First-principles data

1. dissociative ionization of gaseous ZrOBr into ZrO + Br⁺ + 2 e⁻ by electron impact: ωB97M-V//ωB97X-D3(BJ) (remark: not checked against measurements; a ground state's spin is unsure; spin-contaminated) thermochemical reaction threshold ΔE(0 K) 15.80 eV
2. slab model of the tetragonal ZrO2 (001) surface (P42/nmc, free-standing, 6 cation layers), indexed on a 3.6 × 3.6 × 5.2 Å cell, with 4 H2O taken up on each face per 26 Å² cell: HSE06 on r2SCAN+rVV10 geometries (remark: this method missed its lab check; it may have no barrier to the lower form; some molecules are loosely bound and turn easily; sensitive to the arrangement of H; only metastable; the k-mesh can miss a band edge) depth of the bulk valence band maximum below the average of the two surface vacuum levels 8.26 eV
3. unimolecular decomposition GeHF2Cl⁻ → H + GeF2Cl⁻ in vacuum: ωB97M-V//ωB97X-D3(BJ) (remark: not checked against measurements) 0 K dissociation energy 0.64 eV
4. a-SiO2 between two Ru(0001) contacts (1.1 extra O/nm²), Ru atom (bonded to 9 Ru at 2.55 to 2.75 Å; in the electrode's outer plane) in a stack: PBEsol ΔSCF on r2SCAN geometries (remark: atoms' shifts narrowly missed their lab check; one small model of the interface) Ru 3d BE shift vs. RuO4(g) (solid from E_F, gas from E_vac) -15.01 eV, Ru 3d core-level shift (CLS) with respect to the mean line inside the electrode -0.42 eV, initial-state contribution to the Ru 3d core-level shift relative to the mean line inside the electrode -0.27 eV, screening part of the Ru 3d XPS chemical shift, measured from the mean peak position inside the electrode -0.15 eV
5. aqueous reaction HF + H16GeSi9 (SMILES [SiH2]1[SiH]2[SiH2][SiH]3[SiH2][SiH]1[SiH2][GeH]([SiH2]2)[SiH2]3) → H17FGeSi9 (SMILES [F][GeH]1[SiH2][SiH]2[SiH2][SiH]([SiH3])[SiH2][SiH]([SiH2]2)[SiH2]1), undissociated molecules at 1 mol/L in pure water, no explicit solvent: PBE0-D3(BJ)/SMD//B3LYP-D4 (remark: checked against only a few measurements; the continuum hydrates HF too weakly) free-energy change ΔG from reactants to products at 25 °C 24.4 kJ mol⁻¹
6. hcp Ru (10-11)[1-210] symmetrical tilt grain boundary containing Sc, substituting for Ru, 7.6 solute atoms per nm²: r2SCAN + Landauer transport (remark: this method missed its lab check on pure metals' clean boundaries; may not be converged) RA_doped − RA_clean 0.678 fΩ m², ASR (area-specific resistance) 0.963 fΩ m², mean electron reflectance 61.0 %, area-normalised Landauer conductance, G/A 0.6338 ×10¹⁵ S/m²
7. elementary step SiH2Cl2* → SiHCl2* + H* on the Si termination of C54-TiSi2(111) at 8.8 nm⁻² Si precoverage, 1.36 nm² cell: rev-vdW-DF2 Si-H bond length in the transition state (breaking bond) 1.71 Å, imaginary frequency of the transition state (magnitude, rigid slab) 268 1/cm, net charge on the adsorbate at the saddle point (Bader partitioning) -0.35 e, ZPE(TS) − ZPE(reactant state) -0.10 eV
8. gaseous CaH2, name: calcium dihydride: ωB97X-D3(BJ) mode 1 harmonic frequency (4 modes sorted low to high) 76 1/cm, mode 2 harmonic frequency (4 modes sorted low to high) 77 1/cm, mode 3 harmonic frequency (4 modes sorted low to high) 1244 1/cm, mode 4 harmonic frequency (4 modes sorted low to high) 1335 1/cm
9. vapor-phase elimination of atomic Cl from ZnCl(NSi2H6) to give Zn(NSi2H6): r2SCAN-D4//ωB97X-D3(BJ) (remark: not checked against measurements) BDE at 0 K 4.48 eV
10. amorphous indium gallium zinc oxide with an atomic ratio of In:Ga:Zn = 2:1:1, Zn atom (bonded to 4 O; 3.66 Å from the defect) at an O vacancy holding one H (charge -1; as H on metal; the missing O was bonded to 1 In and 2 Ga; nearest metals Ga at 1.9 Å, In at 2.0 Å, Ga at 2.7 Å, Zn at 3.1 Å and Zn at 3.3 Å): HSE06 on r2SCAN geometries (remark: such values missed their lab check; a learned potential made the glass; it may ionize in a larger cell; metals trap two of the electrons, and in HSE06 such forms are almost never as stable as charge +1) C_Q(⁶⁷Zn) -23.7 MHz
11. beta-Si3N4 (P63/m), Ti on Si's site next to a vacancy of N, charge 0, spin 1/2, on the N site with 3 Si at a mean 1.73 Å, about Cs symmetry, nucleus: Ti with 4 N at 1.91 to 2.75 Å, part of the defect and with the most spin: HSE06 Voronoi spin population of the atom 0.629 electrons, spin-up minus spin-down s occupation in the atom's PAW sphere 0.006 electrons, p-orbital spin population in the atom's PAW sphere 0.011 electrons, atomic d spin population ρ_d (PAW sphere) 0.554 electrons
12. N on O's site in amorphous In-Ga-Zn oxide (In:Ga:Zn = 1:1:2), charge 0, with N bonded to Ga at 1.87 Å, Zn at 1.92 Å, Zn at 1.94 Å, Zn at 2.04 Å: r2SCAN (remark: a learned potential made the glass) net Bader charge of that nitrogen atom -1.28 e